1. clean NiAl(110) surface, surface Ni atom (bonded to 6 Al and 4 Ni, and to Ge of the adsorbate; 0.1 Å below the adsorbate-free surface's top heavy atom) beside reacted GeCl4 (split into Cl3Ge (on Al and Ni) and Cl (on Al and Ni)), θ = 1.08 nm⁻²: r²SCAN ΔSCF on r²SCAN+rVV10 geometries (remark: its lab check passed, but had no case like this; other products may be lower) Ni 2p3/2 core-level binding energy relative to E_F (calibrated against one experimental peak) 853.35 eV, Ni 2p3/2 core-level shift with respect to the substrate line 0.48 eV, Ni 2p3/2 initial-state shift vs. the substrate line 0.48 eV, Ni 2p3/2 XPS shift due to final-state effects, measured from the substrate's own peak 0.00 eV
2. pristine (010) facet of Pnma NiSi (smallest lattice constant b), surface Ni atom (bonded to 5 Si, and to 2 Si of the adsorbate; 0.3 Å above the adsorbate-free surface's top heavy atom) beside intact adsorbed Si2H6, θ = 0.89 nm⁻²: RPBE ΔSCF on r²SCAN+rVV10 geometries (remark: its lab check passed, but had no case like this; the thin slab distorts; the surface is metastable, as it has a lower form; its calibration, in a metal, may not carry over; at best metastable, as a reacted form is lower) Ni 2p3/2 core-level binding energy relative to E_F (calibrated against one experimental peak) 853.44 eV